Simulation summary

Formula, Case, Theory, Remark, Thermodynamically stable charge state with EF at the valence band maximum of amorphous Si3N4 [e]
an N vacancy with added Cl near the interface of SiO2 on Si3N4, 1.1 Å into the amorphous SiO2 from interface 1, r2SCAN, one site in one model; shallow levels aren't counted, 2